First-principles data

* bare monoclinic HfO2(001), surface O atom (bonded to Hf, and to C of the adsorbate; 0.6 Å above the adsorbate-free surface's top heavy atom) beside intact adsorbed Mo(CO)6, coverage 0.95 per nm²: r2SCAN on r2SCAN+rVV10 geometries (remark: the surface is metastable, as it has a lower form; a bond of the surface opens) atoms-in-molecules (AIM) charge on O in the ground state -1.28 e, Bader atomic charge q(O) in the core-hole final state, hole charge counted -0.76 e
* hexagonal La2O3, O–O complex (O_i–O_i), charge -2, on the O site with 6 La at 2.73 Å, atom: O with 1 O at 1.46 Å and 4 La at 2.46 to 3.19 Å, part of the defect: DFT (r2SCAN) QTAIM atomic charge of O in the ground state -0.76 e
* surface-hydroxylated m-ZrO2(-111) (4.5 OH_br/nm²), surface O atom (bonded to 2 Zr, and to O of the adsorbate; 0.3 Å below the adsorbate-free surface's top heavy atom) beside adsorbed atomic O, coverage 0.75 × 10¹⁴ cm⁻²: r2SCAN on r2SCAN+rVV10 geometries (remark: a bond of the surface opens) atoms-in-molecules (AIM) charge on O in the ground state -0.67 e
* anatase TiO2(001) hydroxylated to 4.7 terminal OH groups/nm², O atom (in C4H11O3Ti; bonded to C and Ti, and to Ti of the surface) of the adsorbed product of the step O-Ti(OEt)3* + H2O → O-Ti(OH)(OEt)2* + EtOH (earlier: Ti(OEt)4 monomer binds at O-H and loses OEt as EtOH), coverage 0.78 × 10¹⁴ cm⁻²: r2SCAN on r2SCAN+rVV10 geometries (remark: the real surface's full reconstruction is left out; the product may have lower forms) atoms-in-molecules (AIM) charge on O in the ground state -1.17 e, Bader atomic charge q(O) in the core-hole final state, hole charge counted -0.73 e, increase in the adsorbate's Bader electron population with the core hole (an overestimate of the charge transfer) 0.29
* (0001)-oriented α-Al2O3 with its surface hydroxylated to 15.3 bridging OH per nm², surface O atom (bonded to H and 2 Al, and to Al of the adsorbate; level with the adsorbate-free surface's top heavy atom; one of 2 alike) beside the adsorbed product of the step O-H* + AlMe2(OiPr) → O-AlMe(OiPr)* + CH4, coverage 0.73 × 10¹⁴ cm⁻²: r2SCAN on r2SCAN+rVV10 geometries (remark: the product may have lower forms) atoms-in-molecules (AIM) charge on O in the ground state -1.49 e, Bader atomic charge q(O) in the core-hole final state, hole charge counted -0.99 e